First-principles data

Formula; Symmetry; System; Method; Remark; Result
Ti4RhPd; P4/mmm; V_{Rh}[0] defect, 54-atom supercell; r2SCAN; -; "mean radial displacement of the defect's first coordination shell (positive outward) -0.073 Å; largest displacement magnitude among host-lattice atoms 0.073 Å"
Hf3TaMn4; P4/mmm; Nb_{Ta} defect, sublattice concentration 1/4; PBEsol; doubtful: two programs disagree under PBEsol; "density of electronic states g(E) within roughly 0.4 eV on either side of the Fermi level 1.102 states/eV per atom; M_tot per cell 4.975 μ_B; largest local magnetic moment (spin contribution) 0.676 μ_B"
Ti2O3; -; (11-20) film, about 8 Å thick; HSEsol; doubtful; calculated band gap 0.39 eV
In3Ga2As2Sb3; I-4m2; (100) slab, 8.7 Å thick film; SOGGA; -; E_vac − E_CBM 4.10 eV
Zn2SnSiAs4; I-42m; V_{Si}[0] defect, 32-atom supercell; r2SCAN; -; "mean radial displacement of the defect's first coordination shell (positive outward) -0.263 Å; largest displacement magnitude among host-lattice atoms 0.273 Å"
Fe2TlSe2; I4/mmm; (100) slab, 7.2 Å thick film; r2SCAN; -; magnetic moment per atom 1.38 Bohr magnetons per atom
Fe6GaGe; P-6m2; N_{i}[0] defect, 24-site supercell, all Δμ = 0 relative to the elemental phases; PBEsol; -; E_form -0.51 eV
Tl2ZnSiTe4; I-42m; (100) slab, 8.3 Å thick film; LDA; -; E_vac − E_CBM 4.82 eV
Ta2RuN3; P-62m; (10-10) slab, 17.7 Å thick film; mBEEF; -; work function φ 4.74 eV
Ti2TaVO8; Imm2; -; PBEsol; -; calculated band gap 0.00 eV
Li2PbGeSe4; I-42m; -; DD-RSH-CAM; -; "calculated maximum bandgap in the neighbourhood of the Fermi energy 2.381 eV; calculated occupied-unoccupied gap 2.381 eV"
Hf4Ti3C2N5; R3m; -; LDA; doubtful: it includes the strain energy of another functional's geometry; enthalpy of formation -2.00 eV per atom
IrCo; P-3m1; (10-10) slab, 9.2 Å thick film; r2SCAN; -; "density of electronic states g(E) within roughly 0.2 eV on either side of the Fermi level 1.051 states/eV per atom; spin polarization around the Fermi energy -17.08 %; largest local magnetic moment (spin contribution) 2.110 μ_B"
1T-SiTe2; -; Cu_{Si} defect, sublattice concentration 1/9; LDA; -; density of electronic states g(E) within roughly 0.4 eV on either side of the Fermi level 0.431 states/eV per atom
BaTiS4; C2/c; -; PBEsol; -; cell volume per atom 26.7 A^3/atom
In2AlN3; P-3m1; (11-20) slab, 4.7 Å thick film; r2SCAN; -; work function φ 4.56 eV
Pd7WAl16; Fmmm; dopants on nearby sites; HSE06; -; density of electronic states g(E) within roughly 0.4 eV on either side of the Fermi level 0.314 states/eV per atom
Ca3UO6; R-3; H_{i}[0] defect, 40-site supercell, all Δμ = 0 relative to the elemental phases; HSE06; doubtful: it includes the strain energy of another functional's geometry; E_form 0.18 eV
Mg2SiO4; Cmc2_1; Co_{Mg} defect (4-fold site), sublattice concentration 1/12; r2SCAN; -; "M_tot per cell 3 μ_B; largest local magnetic moment (spin contribution) 2.606 μ_B"
Pt2CuAl; P4/mmm; Cd substituting for Al, 1 in 8; r²SCAN+rVV10; -; density of electronic states g(E) within roughly 0.4 eV on either side of the Fermi level 0.223 states/eV per atom
YRhZn4; F-43m; Sc substituting for Y, 1 in 4; PBEsol; -; "calculated maximum bandgap in the neighbourhood of the Fermi energy 0.229 eV; calculated occupied-unoccupied gap 0.229 eV"
Zn3Ga2Ge3N8; P-4; -; HSE06; -; "calculated maximum bandgap in the neighbourhood of the Fermi energy 2.730 eV; calculated occupied-unoccupied gap 2.730 eV"
Ni3Fe; P4/mmm; (110) slab, 7.0 Å thick film; optB86b-vdW; -; magnetic moment per atom 1.16 Bohr magnetons per atom
PrCu2P2; P4/nmm; -; PBEsol; -; calculated band gap 0.00 eV